Simulation summary

amorphous Al2O3 with 7.2 OH groups/nm², O atom (bonded to H and C; accepting an H bond from O, donating an H bond to O) of intact adsorbed tBuCOOH, θ = 0.90 nm⁻² by r2SCAN+rVV10 (remark: one small patch, and a learned potential made the glass; the surface is metastable, as it has a lower form) => O–H bond length 1.03 Å, O–C bond length 1.31 Å, accepted H-bond length (H···acceptor, O donor) 2.19 Å, H-to-acceptor separation in the H bond donated to oxygen 1.52 Å, height above the topmost non-hydrogen atom of the adsorbate-free surface 0.0 Å